Computed values

Calculations on C2N2S2 in P2_12_12_1 with HSE06+D3(BJ) yield a calculated Eg of 3.58 eV.
Calculations on Zr2Nb2B3 in C2/m (in the Zr2Nb2C3 lattice) with DFT (r2SCAN) yield a ⟨dNN⟩ of 2.234 Å and an average of the 6 shortest interatomic distances from the B site of 2.293 Å.
Calculations on KCN in Cc (at 2 GPa) with DFT (r2SCAN) yield an average volume per atom of 20.3 Å^3/atom.
Calculations on NpAl3 in Pm-3m (+3% [110] uniaxial strain) with DFT-PBEsol (remark: not the ground state) yield a net spin moment of 0.97 μB per atom.
Calculations on La4OsRhFe2Si8 in Cm (+1.5% biaxial strain in the (001) plane) with DFT (r2SCAN) yield a DOS near EF (about ±0.4 eV) of 0.464 states/eV per atom, a strain energy of 6.273 meV atom⁻¹ and a mean in-plane stress σ∥ (positive = tensile) of 3.582 GPa.
Calculations on NaErTe2 in R-3m with DFT (r2SCAN) yield an elastic stiffness constant C44 of 18.48 GPa, a highest spin moment of any atom of 2.943 μ_B, a polycrystalline Poisson's ratio ν (Hill average) of 0.240, an aggregate compressional wave velocity VP of 3.154 km/s, a transverse acoustic velocity vT in polycrystalline form of 1.845 km/s and a ΘD (elastic) of 193.2 K.
Calculations on PdAg2Se in Cmcm (-2.25% (001) biaxial strain) with DFT (r2SCAN) yield a unit-cell parameter a of 7.974 Å, a b lattice parameter of 6.092 Å, a lattice constant c of 6.060 Å, a theoretical density of 9.051 g cm⁻³, a ⟨dNN⟩ of 2.525 Å and a shortest Pd–neighbor distance in the first coordination shell of 2.430 Å.
With r²SCAN+rVV10, we obtain for SiBi4Te7 in P-3m1 (+1.5% biaxial strain in the (0001) plane) a calculated Eg of 0.63 eV.
With hybrid DFT (HSE06), we obtain for MgMnSn2O6 in R3 (remark: doubtful: it includes the strain energy of another functional's geometry) an E_f of -1.95 eV/atom.
Calculations on YPd in Cmcm (in the YCu lattice) with LDA (VWN) yield a DOS near EF (about ±0.2 eV) of 0.652 states/eV per atom and a Fermi velocity averaged over the Fermi surface of 4.910 10⁵ m/s.
Calculations on CsIn4I5 in R-3m with PBEsol0 yield an average volume per atom of 43.3 Å^3/atom.
Calculations on Ag6TaNbS8 in P-4m2 with DFT-PBEsol yield an average volume per atom of 26.2 Å^3/atom.